HSE06-D3(BJ)//r2SCAN+rVV10 predicts that the reaction Al(HCOO)3* + 3 H* (on O) → Al vacancy holding 3 H + Al(HCOO)3(g) at a top Al atom (originally bonded to 3 O) on bare amorphous Al2O3 (1.11 nm² cell) (remark: not checked against measurements; one patch of a glass that a learned potential made) has an energy required for desorption of the etch product of 4.10 eV.

transition-state theory on optB88-vdW//r2SCAN+rVV10 predicts that triethylaluminium adsorbed on amorphous Si3N4 surface with 4.3 NH2 nm⁻² and 4.3 NH nm⁻² (at a gas pressure of 10 Pa, in a 1.16 nm² simulation cell) (remark: not checked against measurements; one patch of a glass that a learned potential made; the slab has a lower form) has a common logarithm of the fraction of sites occupied by the intact molecule at equilibrium at 250 °C, disregarding reactions of 0.0.

r2SCAN on r2SCAN+rVV10 geometries predicts that a surface In atom (bonded to 4 O, and to F of the adsorbate; 1.0 Å below the adsorbate-free surface's top heavy atom) beside intact adsorbed XeF2 on bare a-InGaZnO4 surface (surface coverage 0.86 nm⁻²) (remark: one small patch, and a learned potential made the glass; at best metastable, as a reacted form is lower) has a net Bader charge of the indium atom in the ground state of 1.86 e and a QTAIM charge of In in the presence of the core hole, including the hole's charge of 2.31 e.

r2SCAN predicts that A15 Mo3Ge (remark: not checked against measurements) has a ρλ at constant λ of 9.41 ×10⁻¹⁶ Ω m².

scalar-relativistic Hartree-Fock gives the Mo + Re system (two neutral atoms in free space) (zero of energy at infinitely separated atoms, lowest electronic state obtained) (remark: not checked against measurements) an energy relative to the separated atoms at R = 0.8 Å of 638.6 eV, an energy relative to the separated atoms at R = 0.9 Å of 378.4 eV and an energy relative to the separated atoms at R = 1 Å of 226.5 eV.

optB88-vdW//r2SCAN+rVV10 gives MoOCl4 adsorbed on a full inhibitor layer of pyridine (bound by pyridine → C5H4N* + ½ H2; 4.7 per nm²) on bare (110) face of tungsten (1.48 nm² supercell) (remark: not checked against measurements; the adsorbed precursor is ionized, so this holds only at about one per cell) an adsorption energy for molecular (undissociated) adsorption, negative if favourable of -2.42 eV.

RPBE ΔSCF on r2SCAN+rVV10 geometries gives an O atom (in C4H10AlO; bonded to C and Al, and to Si of the surface) of reacted AlMe2(OiPr) (split into C4H10AlO (on Co and Si) and CH3 (on Si)) on bare CoSi2(111), ending in a Si-Co-Si trilayer (coverage 0.91 per nm²) (remark: its lab check passed, but had no case like this; other products may be lower) an O 1s core-level binding energy (CLBE, Fermi-level reference, aligned to one measured peak) of 532.37 eV.

optB88-vdW//rev-vdW-DF2 predicts that the reaction TiCl4* + Si* → TiCl3* + SiCl* on Si-terminated C54-TiSi2(111) (remark: this method puts whole depositions too far uphill; the surface itself rearranges) has a surface reaction energy ΔE, each adsorbate in its own cell of -0.08 eV.